gas-phase reaction Al(OiPr)3 → AlH(OiPr)2 + Me2CO
functional: transition-state theory on ωB97M(2)//PBE0-D3(BJ)
remark: not checked against measurements; the saddle lies below the separated products
log10 of the high-pressure-limit unimolecular rate constant k∞ in s⁻¹ at 200 °C: -2.2
log10 of the high-pressure-limit unimolecular rate constant k∞ in s⁻¹ at 300 °C: 0.7
log10 of the high-pressure-limit unimolecular rate constant k∞ in s⁻¹ at 400 °C: 2.8

gas-phase reaction Te(NEtMe)2 → TeH(NEtMe) + MeN=CHMe
functional: transition-state theory on ωB97M-V//PBE0-D3(BJ)
remark: not checked against measurements; unsure, as CCSD(T) disagrees
log10 of the high-pressure-limit unimolecular rate constant k∞ in s⁻¹ at 200 °C: -9.9
log10 of the high-pressure-limit unimolecular rate constant k∞ in s⁻¹ at 300 °C: -5.7
log10 of the high-pressure-limit unimolecular rate constant k∞ in s⁻¹ at 400 °C: -2.8

the gas-phase reaction ZnH(NHtBu) → ZnH(NH2) + Me2C=CH2
functional: transition-state theory on ωB97M-V//PBE0-D3(BJ)
remark: not checked against measurements
log10 of the high-pressure-limit unimolecular rate constant k∞ in s⁻¹ at 200 °C: -17.2
log10 of the high-pressure-limit unimolecular rate constant k∞ in s⁻¹ at 300 °C: -11.8
log10 of the high-pressure-limit unimolecular rate constant k∞ in s⁻¹ at 400 °C: -8.1

the gas-phase reaction In(NEt2)3 → InH(NEt2)2 + EtN=CHMe
functional: transition-state theory on r2SCAN-D4//PBE0-D3(BJ)
remark: not checked against measurements
log10 of the high-pressure-limit unimolecular rate constant k∞ in s⁻¹ at 200 °C: -1.5
log10 of the high-pressure-limit unimolecular rate constant k∞ in s⁻¹ at 300 °C: 1.1
log10 of the high-pressure-limit unimolecular rate constant k∞ in s⁻¹ at 400 °C: 2.9

gas-phase reaction SbH2(OEt) → SbH2(OH) + C2H4
functional: transition-state theory on ωB97M(2)//PBE0-D3(BJ)
remark: not checked against measurements
log10 of the high-pressure-limit unimolecular rate constant k∞ in s⁻¹ at 200 °C: -15.2
log10 of the high-pressure-limit unimolecular rate constant k∞ in s⁻¹ at 300 °C: -10.1
log10 of the high-pressure-limit unimolecular rate constant k∞ in s⁻¹ at 400 °C: -6.5

the gas-phase reaction GeH3(iPr) → GeH4 + propene
functional: transition-state theory on ωB97M-V
remark: not checked against measurements
log10 of the high-pressure-limit unimolecular rate constant k∞ in s⁻¹ at 200 °C: -30.2
log10 of the high-pressure-limit unimolecular rate constant k∞ in s⁻¹ at 300 °C: -22.5
log10 of the high-pressure-limit unimolecular rate constant k∞ in s⁻¹ at 400 °C: -17.1

gas-phase reaction Si(vinyl)F3 → SiHF3 + C2H2
functional: transition-state theory on ωB97M-V//PBE0-D3(BJ)
remark: not checked against measurements
log10 of the high-pressure-limit unimolecular rate constant k∞ in s⁻¹ at 200 °C: -28.7
log10 of the high-pressure-limit unimolecular rate constant k∞ in s⁻¹ at 300 °C: -21.3
log10 of the high-pressure-limit unimolecular rate constant k∞ in s⁻¹ at 400 °C: -16.1

gas-phase reaction SiCl3(OiPr) → SiHCl3 + Me2CO
functional: transition-state theory on ωB97M(2)//PBE0-D3(BJ)
remark: not checked against measurements
log10 of the high-pressure-limit unimolecular rate constant k∞ in s⁻¹ at 200 °C: -19.7
log10 of the high-pressure-limit unimolecular rate constant k∞ in s⁻¹ at 300 °C: -14.0
log10 of the high-pressure-limit unimolecular rate constant k∞ in s⁻¹ at 400 °C: -9.9

the gas-phase reaction SiH3(GeH3) → SiH2 + GeH4
functional: transition-state theory on PBE0-D3(BJ)//ωB97M-V
remark: not checked against measurements; the saddle lies below the separated products
log10 of the high-pressure-limit unimolecular rate constant k∞ in s⁻¹ at 200 °C: -11.6
log10 of the high-pressure-limit unimolecular rate constant k∞ in s⁻¹ at 300 °C: -6.7
log10 of the high-pressure-limit unimolecular rate constant k∞ in s⁻¹ at 400 °C: -3.3

gas-phase reaction TeH(iPr) → Te + C3H8
functional: transition-state theory on r2SCAN-D4//PBE0-D3(BJ)
remark: not checked against measurements; the products need a change of spin
log10 of the high-pressure-limit unimolecular rate constant k∞ in s⁻¹ at 200 °C: -3.7
log10 of the high-pressure-limit unimolecular rate constant k∞ in s⁻¹ at 300 °C: -0.8
log10 of the high-pressure-limit unimolecular rate constant k∞ in s⁻¹ at 400 °C: 1.3

the gas-phase reaction SnMe3(iBu) → SnHMe3 + Me2C=CH2
functional: transition-state theory on CCSD(T)//PBE0-D3(BJ)
remark: not checked against measurements
log10 of the high-pressure-limit unimolecular rate constant k∞ in s⁻¹ at 200 °C: -20.5
log10 of the high-pressure-limit unimolecular rate constant k∞ in s⁻¹ at 300 °C: -14.6
log10 of the high-pressure-limit unimolecular rate constant k∞ in s⁻¹ at 400 °C: -10.5

gas-phase reaction In(iPr)3 → InH(iPr)2 + propene
functional: transition-state theory on PBE0-D3(BJ)
remark: not checked against measurements
log10 of the high-pressure-limit unimolecular rate constant k∞ in s⁻¹ at 200 °C: -3.1
log10 of the high-pressure-limit unimolecular rate constant k∞ in s⁻¹ at 300 °C: -0.4
log10 of the high-pressure-limit unimolecular rate constant k∞ in s⁻¹ at 400 °C: 1.5

gas-phase reaction Si(NMe2)3(NEt2) → SiH(NMe2)3 + EtN=CHMe
functional: transition-state theory on ωB97M(2)//PBE0-D3(BJ)
remark: not checked against measurements
log10 of the high-pressure-limit unimolecular rate constant k∞ in s⁻¹ at 200 °C: -21.9
log10 of the high-pressure-limit unimolecular rate constant k∞ in s⁻¹ at 300 °C: -15.8
log10 of the high-pressure-limit unimolecular rate constant k∞ in s⁻¹ at 400 °C: -11.5

gas-phase reaction Si(NEtMe)(OMe)3 → Si(NHMe)(OMe)3 + C2H4
functional: transition-state theory on ωB97M-V//PBE0-D3(BJ)
remark: not checked against measurements
log10 of the high-pressure-limit unimolecular rate constant k∞ in s⁻¹ at 200 °C: -18.9
log10 of the high-pressure-limit unimolecular rate constant k∞ in s⁻¹ at 300 °C: -13.3
log10 of the high-pressure-limit unimolecular rate constant k∞ in s⁻¹ at 400 °C: -9.3

gas-phase reaction Ga(NiPr2)3 → Ga(NHiPr)(NiPr2)2 + propene
functional: transition-state theory on r2SCAN-D4//PBE0-D3(BJ)
remark: not checked against measurements
log10 of the high-pressure-limit unimolecular rate constant k∞ in s⁻¹ at 200 °C: -15.1
log10 of the high-pressure-limit unimolecular rate constant k∞ in s⁻¹ at 300 °C: -10.2
log10 of the high-pressure-limit unimolecular rate constant k∞ in s⁻¹ at 400 °C: -6.6

the gas-phase reaction Zr(iPr)(NMe2)3 → ZrH(NMe2)3 + propene
functional: transition-state theory on ωB97M-V//PBE0-D3(BJ)
remark: not checked against measurements
log10 of the high-pressure-limit unimolecular rate constant k∞ in s⁻¹ at 200 °C: -1.4
log10 of the high-pressure-limit unimolecular rate constant k∞ in s⁻¹ at 300 °C: 1.1
log10 of the high-pressure-limit unimolecular rate constant k∞ in s⁻¹ at 400 °C: 2.8